{"compound": "hexagonal AlEuGe", "space_group": "P6̄m2", "method": "r2SCAN meta-GGA", "remark": "without LO-TO splitting", "highest Γ-point phonon frequency [cm^-1]": 368}